* clean Cu(111), surface Cu atom (bonded to 9 Cu, and to C of the adsorbate; 0.1 Å above the adsorbate-free surface's top heavy atom; one of 3 alike) beside the adsorbed product of the step Pt(MeCp)Me3 → Pt(MeCp)Me2* + Me*, 1.14 nm⁻² coverage: RPBE ΔSCF on r²SCAN+rVV10 geometries (remark: its lab check passed, but had no case like this; the product may have lower forms) core-level Cu 2p3/2 binding energy (from the Fermi level, calibrated to one measured line) 932.65 eV, core-level Cu 2p3/2 binding-energy shift (relative to the substrate's own line) -0.16 eV